Pt5Cu3Al2 (C2/m), Au substituting for Pt (next to 6 Cu and 6 Pt), 1 in 15 by r2SCAN meta-GGA -> near-Fermi-level density of states (DOS, window half-width ≈ 0.4 eV) 0.449 states/eV per atom